Computed values

1. shorted Hf0.5Zr0.5O2-based FeCAP (Pca21 phase, (111) orientation) with Pt(111) electrodes, 6 cation planes thick, ordered alloy, fcc Pt strained to fit the film, abrupt single-domain model, polarization counted from cubic fluorite, with 1 O removed for each outermost cation at its top interface, polarized away from the top interface: PBEsol with a finer k-mesh on r2SCAN+rVV10 geometries (remark: the same calculation in HSE06 missed its lab check) Schottky barrier for electrons Φ_Bn (P away from the contact) 1.42 eV, conduction-band offset from the electrode Fermi level (P toward the interface) 2.08 eV, hole barrier height for polarization directed away from the interface 2.63 eV, hole Schottky barrier height with polarization pointing toward the interface 1.97 eV
2. amorphous oxide with a metal composition of In:Ga:Zn = 1:4:1, O atom (bonded to 3 Ga; 2.73 Å from the defect) at an O vacancy (charge +2; the missing O was bonded to 2 Ga and 1 Zn; nearest metals Ga at 1.9 Å, Zn at 2.1 Å, Ga at 2.6 Å, Ga at 3.4 Å and Ga at 3.4 Å): DFT-r2SCAN (remark: such values missed their lab check; a learned potential made the glass; includes a lasting rearrangement of the glass) ¹⁷O quadrupole coupling C_Q (eQV_zz/h) 5.70 MHz, EFG tensor asymmetry 0.46
3. the transition state of the gas-phase ligand exchange Mo(CH2CHCH2)Cp(CO)2 + AlH(CH3)2 → MoHCp(CO)2 + Al(CH2CHCH2)(CH3)2, singlet path, step 1 of 2: ωB97X-D3(BJ) Al-C internuclear distance for the bond formed in going from reactants to products 2.16 angstrom, MBO of the Al–C bond that forms in the reaction 0.52
4. monoclinic ZrO2 [#14], vacancy–strontium complex (VO–SrZr), charge -1, spin 1/2, on the O site with 3 Zr at a mean 2.09 Å, about C1 symmetry, nucleus: O with 4 Zr at 2.10 to 2.28 Å, 5.54 Å from the atom with the most spin: r2SCAN on HSE06 geometries (remark: in a test radical the isotropic part was over 25% off the all-electron value) ¹⁷O isotropic hyperfine coupling constant -8.45 MHz, ¹⁷O anisotropic hfi parameter (A∥ − a)/2 -1.62 MHz
5. regular indium–oxygen bond near the interface of Al2O3 on cation-terminated In0.5Ga0.5As(001), 0.5 Å into the amorphous Al2O3 from interface 1, the upper cation-terminated (001) face of In0.5Ga0.5As against Al2O3, total charge 0, reaction: In-O + H2O → In-OH + H-O: DFT-r2SCAN (remark: one path at one site in one model; the products have a lower arrangement; not checked against measurements) E_a,rev 0.66 eV, reaction energy -0.19 eV
6. GaSb, titanium substituting for gallium (TiGa), net spin 1 μB at charge 0 and 2 μB at charge -1: HISS + one-dimensional multiphonon theory with HSE06 coupling (remark: from an extrapolated curve; other routes probably dominate; such values missed their lab check badly, and real capture can be far faster) hole capture cross-section σ_p at 300 K via direct multiphonon emission, defect charge q = -1 before capture 8.6e-24 cm²
7. ZnGaInO4 [#10], nitrogen in an interstitial position (N_i), Ga and Zn ordered in rows, charge 0, spin 1/2, about Cs symmetry, nucleus: O with 1 Zn at 1.99 Å and 3 In at 2.13 to 2.18 Å, 3.84 Å from the atom with the most spin, mean of 2 alike: r2SCAN on HSE06 geometries ¹⁷O quadrupolar coupling constant C_Q 0.98 MHz, atomic spin population (Voronoi partitioning) 0.009 electrons
8. hydroxylated monoclinic-phase HfO2(-111) at 2.3 terminal plus 2.3 bridging OH per nm², reaction O-H* + NbF5 → O-NbF4* + HF (first ligand exchange), 1.31 nm² cell: RPBE//r2SCAN+rVV10 (remark: r2SCAN+rVV10 missed its lab check on barriers; other bonds change too) barrier height ΔE‡ referenced to the adsorbed reactant state 0.82 eV, effective barrier with desorption included (largest climb from any state to a later one along the reaction path) 0.82 eV
9. N_O point defect close to the interface of amorphous Al2O3 on amorphous InGa3Zn2O8, 1.8 Å into the amorphous Al2O3 from interface 1, at a site bonded to 2 Al + 1 Ga: TASK (remark: one site in one model; shallow levels aren't counted; includes a wider rearrangement of the stack; a more oxidized form may be more stable) most stable defect charge state with the Fermi energy at the amorphous InGa3Zn2O8 valence-band edge 3 e, stable charge state with the Fermi level at the conduction band minimum of a-InGa3Zn2O8 -1 e
10. SiH3Cl* dissociating to SiH3* + Cl* on Ni/Si-terminated NiSi(111) at 1.9 Me-amd/nm², 1.54 nm² cell, Me-amd: N,N'-dimethylacetamidinate: harmonic transition-state theory on rev-vdW-DF2 (remark: this method missed its lab check on clean surfaces' barriers; an adsorbed state may be short-lived; the saddle has no imaginary mode on a rigid slab; the layer rearranges into a higher form than its reference, and a lower one may exist; the search may have missed a lower arrangement of the layer; a lower path, on which other bonds change too, may exist; the barrier may be too low, as DFT didn't follow the whole path; getting through the layer probably has a higher barrier) lg(k_fwd/s⁻¹) at 200 °C 6.0, lg(k_fwd/s⁻¹) at 300 °C 6.9, lg(k_fwd/s⁻¹) at 400 °C 7.5
11. CoSi2 [#225], indium substituting for cobalt (InCo), rich limits set by the pure elements or spontaneous vacancies, ignoring other compounds: DFT-r2SCAN (remark: not checked against measurements) heat of solution of bulk indium at the Co-rich limit 3.97 eV, heat of solution of bulk indium at the Si-rich limit 2.74 eV
12. NbAs [I41md], free-standing 0.69 nm thick (100) film, 4 atomic layers, with 2.4 O atoms/nm² adsorbed in an ordered layer on the top face, 300 K, current along [010]: PBEsol on rescaled r2SCAN geometries (remark: not checked against measurements; a slightly lower magnetic state may exist; for the clean film: a slightly lower magnetic state may exist) ballistic conductance ratio G/G_clean (same crystallographic direction) 0.666